Q: What does HSE06 hybrid DFT give for Mg1 Pb2 Se3(10-10) (P-3m1) (slab thickness = 3.6 Å)?
A: The calculated Eg^dir is 1.601 eV.